At the HSE06 hybrid DFT level, sulvanite-type Cu3TaSe4 shows a formation energy of -0.67 eV/atom.
At the HSE06 hybrid DFT level, CdSeS (P213) shows a calculated band gap of 1.82 eV.